DFT results

[r²SCAN] Al21NiAcNa2O35 (P-1, no. 2): net magnetic moment μ = 0.00 μ_B/atom
[HSE] Zn10Pd3O16 (Pmmm): formation energy per atom = -1.08 eV per atom